{"compound": "amorphous oxide with a metal composition of In:Ga:Zn = 2:1:1", "system": "O atom (bonded to 3 In at 2.09 to 2.22 Å), sample 5, generated by quenching, no defect introduced", "method": "LAK on r2SCAN geometries", "remark": "such values missed their lab check; a learned potential made the glass", "quadrupole coupling C_Q of ¹⁷O [MHz]": 3.63}
{"compound": "InGaZnO4 in the amorphous phase", "system": "O atom (bonded to 1 In, 1 Ga and 2 Zn; 1.84 Å from the defect) at interstitial H (charge +1; as a hydroxyl; nearest metals Zn at 2.2 Å, Ga at 2.3 Å, In at 2.4 Å, In at 2.6 Å and Zn at 2.7 Å)", "method": "LAK on r2SCAN geometries", "remark": "such values missed their lab check; a learned potential made the glass", "quadrupole coupling C_Q of ¹⁷O [MHz]": -2.30}
{"compound": "amorphous oxide with a metal composition of In:Ga:Zn = 1:3:6", "system": "O atom (bonded to 2 In and 2 Zn; 3.88 Å from the defect) at interstitial H (charge +1; as a hydroxyl; nearest metals Ga at 2.4 Å, Zn at 2.4 Å, Zn at 2.6 Å, Ga at 3.2 Å and Zn at 3.4 Å)", "method": "r2SCAN", "remark": "such values missed their lab check; a learned potential made the glass", "quadrupole coupling C_Q of ¹⁷O [MHz]": -2.38, "field-gradient asymmetry η": 0.14}
{"compound": "amorphous Ga-Zn-O with Ga:Zn = 2:1", "system": "O atom (bonded to 2 Ga and 1 Zn; 2.45 Å from the defect) at an O vacancy holding two H (charge 0; as two H on metals; the missing O was bonded to 3 Ga; nearest metals Ga at 1.6 Å, Ga at 2.2 Å, Ga at 3.1 Å, Zn at 3.2 Å and Ga at 3.3 Å)", "method": "LAK on r2SCAN geometries", "remark": "such values missed their lab check; a learned potential made the glass", "quadrupole coupling C_Q of ¹⁷O [MHz]": 4.73}
{"compound": "amorphous In-Ga-O with In:Ga = 3:1", "system": "O atom (bonded to 2 In and 1 Ga at 1.88 to 2.24 Å), sample 3, generated by quenching, no defect introduced", "method": "r2SCAN with semicore states", "remark": "such values missed their lab check; a learned potential made the glass", "quadrupole coupling C_Q of ¹⁷O [MHz]": 3.32}
{"compound": "amorphous oxide with a metal composition of In:Ga:Zn = 5:1:6", "system": "O atom (bonded to 3 In and 1 Zn at 2.05 to 2.44 Å), sample 2, generated by quenching, no defect introduced", "method": "LAK on r2SCAN geometries", "remark": "such values missed their lab check; a learned potential made the glass", "quadrupole coupling C_Q of ¹⁷O [MHz]": -2.56}
{"compound": "amorphous oxide with a metal composition of In:Ga:Zn = 3:1:1", "system": "O atom (bonded to 2 In and 1 Zn at 1.95 to 2.07 Å), sample 4, generated by quenching, no defect introduced", "method": "HSE06 on r2SCAN geometries", "remark": "such values missed their lab check; a learned potential made the glass", "quadrupole coupling C_Q of ¹⁷O [MHz]": 4.91}
{"compound": "amorphous In-Zn oxide (In:Zn = 1:3)", "system": "O atom (bonded to 1 In and 3 Zn; 2.47 Å from the defect) at an O vacancy (charge +2; the missing O was bonded to 1 In and 3 Zn; nearest metals Zn at 2.1 Å, In at 2.2 Å, Zn at 2.3 Å, Zn at 2.4 Å and In at 3.4 Å)", "method": "LAK on r2SCAN geometries", "remark": "such values missed their lab check; a learned potential made the glass; includes a lasting rearrangement of the glass", "quadrupole coupling C_Q of ¹⁷O [MHz]": 5.22}
{"compound": "amorphous oxide with a metal composition of In:Ga:Zn = 10:1:1", "system": "O atom (bonded to 2 In and 1 Ga at 1.88 to 2.07 Å), sample 4, generated by quenching, no defect introduced", "method": "r2SCAN", "remark": "such values missed their lab check; a learned potential made the glass", "quadrupole coupling C_Q of ¹⁷O [MHz]": 6.28, "field-gradient asymmetry η": 0.33}
{"compound": "amorphous oxide with a metal composition of In:Ga:Zn = 1:1:4", "system": "O atom (bonded to 1 In and 3 Zn at 1.89 to 2.48 Å), sample 4, generated by quenching, no defect introduced", "method": "HSE06 on r2SCAN geometries", "remark": "such values missed their lab check; a learned potential made the glass", "quadrupole coupling C_Q of ¹⁷O [MHz]": 3.97}
{"compound": "amorphous oxide with a metal composition of In:Ga:Zn = 2:2:1", "system": "O atom (bonded to 1 In, 1 Ga and 2 Zn at 1.85 to 2.21 Å), sample 3, generated by quenching, no defect introduced", "method": "r2SCAN", "remark": "such values missed their lab check; a learned potential made the glass", "quadrupole coupling C_Q of ¹⁷O [MHz]": -2.05, "field-gradient asymmetry η": 0.78}
{"compound": "amorphous In-Ga oxide (In:Ga = 1:5)", "system": "O atom (bonded to 2 In and 2 Ga at 1.97 to 2.22 Å), defect-free, quenched sample 2", "method": "r2SCAN", "remark": "such values missed their lab check; a learned potential made the glass", "quadrupole coupling C_Q of ¹⁷O [MHz]": 1.77, "field-gradient asymmetry η": 0.78}
{"compound": "amorphous In-Ga-Zn oxide (In:Ga:Zn = 1:1:2)", "system": "O atom (bonded to 2 In, 1 Ga and 1 Zn; 3.52 Å from the defect) at an O vacancy holding one H (charge -1; as H on metal; the missing O was bonded to 2 In and 2 Zn; nearest metals Zn at 1.6 Å, In at 1.9 Å, Zn at 2.3 Å, In at 2.8 Å and Zn at 3.5 Å)", "method": "r2SCAN", "remark": "such values missed their lab check; a learned potential made the glass; metals trap two of the electrons, and in HSE06 such forms are almost never as stable as charge +1", "quadrupole coupling C_Q of ¹⁷O [MHz]": 2.13, "field-gradient asymmetry η": 0.56}
{"compound": "amorphous In-Zn-O with In:Zn = 1:5", "system": "O atom (bonded to 4 Zn; 3.52 Å from the defect) at an O vacancy (charge +2; the missing O was bonded to 4 Zn; nearest metals Zn at 2.0 Å, Zn at 2.4 Å, Zn at 2.4 Å, Zn at 2.5 Å and Zn at 3.2 Å)", "method": "LAK on r2SCAN geometries", "remark": "such values missed their lab check; a learned potential made the glass; includes a lasting rearrangement of the glass", "quadrupole coupling C_Q of ¹⁷O [MHz]": -2.40}
{"compound": "amorphous oxide with a metal composition of In:Ga:Zn = 3:1:2", "system": "O atom (bonded to 1 In, 1 Ga and 2 Zn at 1.85 to 2.25 Å), sample 3, generated by quenching, no defect introduced", "method": "HSE06 on r2SCAN geometries", "remark": "such values missed their lab check; a learned potential made the glass", "quadrupole coupling C_Q of ¹⁷O [MHz]": -2.95}
{"compound": "amorphous oxide with a metal composition of In:Ga:Zn = 1:2:1", "system": "O atom (bonded to 3 Ga; 3.93 Å from the defect) at interstitial H (charge +1; as a hydroxyl; nearest metals In at 2.5 Å, Ga at 2.5 Å, In at 2.6 Å, Ga at 3.0 Å and Ga at 3.0 Å)", "method": "LAK on r2SCAN geometries", "remark": "such values missed their lab check; a learned potential made the glass; includes a lasting rearrangement of the glass", "quadrupole coupling C_Q of ¹⁷O [MHz]": 5.62}